First-principles data

Ba3Sr3Zn2CdGe3 (Imm2) by r²SCAN → D_calc 5.005 g/cm^3, average nearest-neighbour interatomic distance 3.423 Å, cell parameter a 5.623 Å, unit-cell parameter b 16.88 Å, c-axis lattice parameter 7.942 Å, mean distance between the germanium site and the 8 closest atoms 3.443 Å
RbCuF6 (R-3m) by GGA-PBEsol → incompressibility 17 GPa
CaPdPO6 (P312), (0001) in-plane biaxial strain of -3.6% by TM → strain energy per atom 33.17 meV atom⁻¹, mean biaxial stress (tension positive) -12.86 GPa
LuMn2B6 (Immm) by TM → net spin moment 0.23 μB per atom